DFT results

With r²SCAN (our DFT code, unrelaxed), we obtain for the As-doped a-Ti0.33Si0.67/Si contact (sample 2, dopant on Si site 1 in plane 1, with 4 Si neighbors) a segregation energy from the bulk of -0.598 eV and a shift of the electron barrier of -0.233 eV. Calculations on B substituting for Si in atomic plane 4 of the interface between amorphous Ti0.33(Si,Ge)0.67 and Si0.5Ge0.5 (site 2, coordinated by 3 Ge and 1 Si, sample 4) with HSE06 + spin-orbit coupling yield a segregation energy from the bulk of -0.505 eV and a shift of the electron barrier of 0.720 eV. Calculations on S for Si in the film (site 1, with 3 Ti and 3 Si as neighbours) at a contact of amorphous Ti0.50Si0.50 on Si, wide sample 5 with PET-MAD (a learned potential, unrelaxed) yield a segregation energy from the bulk of -1.93 eV. Calculations on Se for Ge in the film (site 2, with 1 Ti, 2 Ge and 2 Si as neighbours) at a contact of amorphous Ti0.50(Si,Ge)0.50 on Si0.5Ge0.5, sample 5 with PET-MAD (a learned potential, unrelaxed) yield a segregation energy from the bulk of -0.965 eV. Calculations on Sn substituting for Si on the film side of the interface between Si and amorphous Ti0.50Si0.50 (sample 14, site 3, coordinated by 7 Ti and 3 Si) with r²SCAN (VASP, relaxed, force limit: 0.01, spin orbit: False) yield a segregation energy from the bulk of 0.42 eV, a shift of the electron barrier of 0.101 eV and a volume added by the dopant of 6.75 Å³. Calculations on the Sb-doped a-Ti0.50Si0.50/Si contact (sample 9, dopant on Si site 1 in plane 4, with 4 Si neighbors) with r²SCAN (VASP, relaxed) yield a segregation energy from the bulk of -0.0441 eV, a shift of the electron barrier of -0.301 eV and a volume added by the dopant of 10.6 Å³.